{"formula": "originally bare AlN(10-10) in which 6.5 N per nm² were replaced by 3 F apiece", "case": "reaction N(surface) + 3 HF(g) → 3 F(surface) + NH3(g), simulation cell with a 0.93 nm² cross-section parallel to the surface", "xc": "RPBE//r²SCAN+rVV10", "remark": "not checked against measurements; a rebuilt layer, which a real surface needn't reach", "mean energy change of the reaction on going from zero to this coverage [eV]": -4.29, "average reaction energy from 4.3 per nm² to this coverage [eV]": -3.20}
{"formula": "initially bare In2O3(111) slab in the bixbyite structure with 0.6 O/nm² removed and 2 F added in place of each", "case": "reaction O(surface) + F2(g) → 2 F(surface) + 1/2 O2(g), simulation cell with a 1.78 nm² cross-section parallel to the surface", "xc": "rev-vdW-DF2//r²SCAN+rVV10", "remark": "not checked against measurements", "mean energy change of the reaction on going from zero to this coverage [eV]": -4.99}